Simulation summary

Within r²SCAN, a neutral missing Br atom in K2AuBr4 (potassium gold bromide) (P4/mmm) (28-atom cell) is found to have a mean radial displacement of the defect's first coordination shell (positive outward) of -0.148 Å and a largest displacement magnitude among host-lattice atoms of 0.381 Å. Within HSE, a neutral Ag antisite on the Al site in La3AgAl3Ge2 (lanthanum silver aluminum germanide) (P31m) (27-atom cell) is found to have a DOS near EF (about ±0.4 eV) of 0.373 states/eV per atom. Within MGGAC, a (001) film of VP4 (about 8 Å thick) is found to have a work function of 5.30 eV. A (110)-oriented surface of ordered Hf0.5Zr0.5O2 (I4_1/amd) (7.1 Å film) was studied in GGA-PBEsol, where its specific surface energy equals 1.33 J m⁻². A (010)-oriented surface of Zr2CrN3 (zirconium chromium nitride) (Immm) (9.0 Å film) was studied in r²SCAN+rVV10, where its DOS near EF (about ±0.2 eV) equals 0.282 states/eV per atom and its highest spin moment of any atom equals 3.108 μ_B. Substitutional Hg on the Zn site in ZnBeSi2As4 (I-4) (1 in 4) was studied in r²SCAN, where its substitution energy equals 1.25 eV. A neutral missing Cu atom (site 2 of 2) in Cu3Si (copper silicide) (Pmmn) (32-atom cell, Si-rich) was studied in PET-OMat-S (machine-learned potential), where its E_form equals 0.55 eV. A (001)-oriented surface of PbTe2 (lead telluride) (Pa-3) (15.3 Å film) was studied in DFT-LDA, where its calculated bandgap energy equals 0.49 eV. A neutral missing Zr atom (site 2 of 3) in Zr5C3Sn2 (P-1) (30-atom cell) was studied in HSE, where its DOS near EF (about ±0.4 eV) equals 0.279 states/eV per atom. Substitutional Li on the Ag site (site 1 of 3) in Ag-Cu compound Ag2Cu (P-3m1) (1 in 24) was studied in r²SCAN, where its DOS near EF (about ±0.4 eV) equals 0.271 states/eV per atom. Substitutional Nb on the vanadium site in V2CdCl6 (vanadium cadmium chloride) (C2/m) (1 in 6) was studied in HSE (remark: not the ground state; doubtful: the cells may be in different spin or electronic states, so their differences needn't come from the stated change), where its calculated widest DOS gap near the Fermi level EF equals 2.474 eV, its calculated energy gap between occupied and unoccupied states equals 2.474 eV and its total magnetization of the cell equals 12 μ_B. Within HSE, a (001)-oriented surface of MnO2 (manganese oxide) (Fd-3m) (6.0 Å film) (remark: not the ground state) is found to have a highest spin moment of any atom of 2.779 μ_B. Within r²SCAN, the Hf-Fe-Ga compound Hf5Fe4Ga (P4/mmm) (remark: doubtful) is found to have a bulk modulus B0 of 88 GPa. Within GGA-PBEsol, a (001)-oriented surface of Ni-Au-Zn compound Ni6AuZn5 (P2/m) (12.5 Å film) (remark: doubtful: the cells may differ in a second way, such as a distortion that only some of them made, so their differences needn't come from the stated change) is found to have a work function of 4.77 eV. A two-dimensional crystal of CoCl3 (cobalt chloride) (P-31m) (2 layers) was studied in r²SCAN+rVV10, where its electron affinity χ equals 5.42 eV. Within r²SCAN, Ni substituting for Pt (site 3 of 5) in Pt7Cu5 (C2) (1 in 21) is found to have a cell parameter a of 8.893 Å, a b-axis lattice constant of 8.117 Å, a c-axis lattice parameter of 4.642 Å, a doped-site bond distance d_avg, averaged over the 12 nearest neighbours of 2.684 Å and a relative change in volume per atom of -0.911 %. Substitutional Cd on the Hg site (4-fold site) in HgS (mercury sulfide) (Pmn2_1) (1 in 12) was studied in rev-vdW-DF2, where its doped-site bond distance d_avg, averaged over the 4 nearest neighbours equals 2.591 Å and its relative change in volume per atom equals -0.250 %. NiPtSi2 (Pmn21) was studied in GGA-PBEsol, where its cell volume per atom equals 13.4 Å3/atom. Within HSE, NaLiMnI4 (I-4) is found to have an elastic-constant Debye temperature TD of 83.88 K. Within GGA-PBEsol, CaMnRhP2 (calcium manganese rhodium phosphide) (I-4m2) is found to have a DOS near EF (about ±0.4 eV) of 0.513 states/eV per atom. Within HISS, a (11-20)-oriented surface of Na6AsBi (P-6m2) (13.1 Å film) is found to have a VBM depth below vacuum of 3.78 eV. Within GGA-PBEsol, Al2GaInHf8N4 (Imm2) is found to have a DOS near EF (about ±0.4 eV) of 0.329 states/eV per atom and a ΔE_mix vs. P-6m2 Hf4GaAlN2 and P-6m2 Hf4InAlN2 of 6.559 meV per atom. Within GGA-PBEsol, Sr3BaSb2O (I4mm) is found to have an elastic-constant Debye temperature TD of 237.9 K. HgCd4S4Se (R3m) was studied in HSE, where its heat of formation equals -0.67 eV atom⁻¹. Within HSE, RhNiCuZn (F-43m) is found to have a calculated bandgap energy of 0.00 eV. A (101)-oriented surface of Sr2YCu3O6 (strontium yttrium copper oxide) (P4/mmm) (7.1 Å film) was studied in r²SCAN, where its DOS near EF (about ±0.2 eV) equals 0.373 states/eV per atom. A (10-10)-oriented surface of Rb2NaIrBr6 (rubidium sodium iridium bromide) (P-3m1) (12.7 Å film) was studied in HLE17, where its VBM depth below vacuum equals 6.50 eV. S substituting for Cl (site 2 of 3) in La2H2Cl3I (P3m1) (1 in 12) was studied in HSE06+D3, where its calculated widest DOS gap near the Fermi level EF equals 3.425 eV, its calculated energy gap between occupied and unoccupied states equals 1.044 eV, its total magnetization of the cell equals 1 μ_B and its highest spin moment of any atom equals 0.497 μ_B. A (010)-oriented surface of Fe-Co-Ga compound FeCo6Ga5 (Cmmm) (12.1 Å film) was studied in PET-OMat-S (machine-learned potential), where its specific surface energy equals 1.38 J m⁻². Ge3SnSiC3 (Cm) was studied in GFN1-xTB (tight binding), where its calculated bandgap energy equals 0.40 eV. A (100)-oriented surface of NaIBr3 (P-1) (11.1 Å film) was studied in r²SCAN, where its VBM depth below vacuum equals 6.55 eV. Within r²SCAN+D3(BJ)-ATM, In substituting for Si in SrCu2SiS4 (I-42m) (1 in 4) is found to have a calculated widest DOS gap near the Fermi level EF of 1.372 eV and a calculated energy gap between occupied and unoccupied states of 0.000 eV. In experiments on undoped SrCu2SiS4 (trigonal), the band gap is 3.4 eV.